According to LDA on r²SCAN+rVV10 geometries, a T-phase (P42/nmc) HfO2 (101) film with 8 layers of metal ions and vacuum on both sides (indexed on a 3.6 × 3.6 × 5.2 Å cell, with 4 H2O taken up on each face per 45 Å² cell) (remark: not checked against measurements; it may have no barrier to the lower form; only metastable) has a ΔE vs. bulk m-phase (P21/c) and free H2O at 0 K of -1.6 meV per cation.